{"compound": "atomic H adsorbed on Al/Ni-terminated NiAl(110) precovered with 2.4 (Cp) per nm²", "system": "1.64 nm² cell", "method": "rev-vdW-DF2", "remark": "the search may have missed a lower arrangement of the layer", "minimum adsorbate–surface H–Ni distance [Å]": 1.70, "minimum adsorbate–surface H–Al distance [Å]": 1.92}